{"formula": "ZrSnS2Se2", "case": "two-dimensional crystal", "xc": "PBEsol", "work function [eV]": 5.89}
{"formula": "GeC", "sg": "Pm", "case": "-1% uniaxial strain along [100]", "xc": "r2SCAN", "lattice constant a [Å]": 5.042, "lattice constant b [Å]": 2.808, "lattice constant c [Å]": 10.55, "density [g/cm³]": 5.650, "mean distance to the nearest neighbour [Å]": 1.797, "shortest distance from C to its first shell of neighbours [Å]": 1.496}
{"formula": "Tl6NbAsSe8", "sg": "P-43m", "case": "-3% biaxial strain in the (001) plane", "xc": "HSE06@PBE", "calculated smallest direct gap [eV]": 1.474}
{"formula": "carbon (C)", "case": "two-dimensional crystal, under an in-plane biaxial strain of -1.2%", "xc": "PBEsol", "energy relative to the unstrained cell [meV/atom]": 10.60, "mean in-plane stress, positive in tension [N/m]": -5.404}
{"formula": "Mo2SSe3", "case": "sheet", "xc": "Stillinger-Weber (force field)", "remark": "without LO-TO splitting", "top optical phonon [cm-1]": 468}
{"formula": "W4Se5Te3", "sg": "Cm", "case": "uniaxial strain ε = -0.75% along [001]", "xc": "PBE+D3(BJ)", "lattice constant a [Å]": 27.14, "lattice constant b [Å]": 3.365, "lattice constant c [Å]": 5.757, "density [g/cm³]": 9.745, "mean distance to the nearest neighbour [Å]": 2.577, "shortest distance from Te to its first shell of neighbours [Å]": 2.707}
{"formula": "SnGeO4", "sg": "I41md", "case": "(001)-plane biaxial strain: +3%", "xc": "revPBE+D3", "volume [Å³/atom]": 11.9}
{"formula": "Ti4MoCN4", "sg": "Imm2", "case": "uniaxial strain ε = +2.25% along [010]", "xc": "SevenNet-0 (machine-learned potential)", "volume [Å³/atom]": 9.9}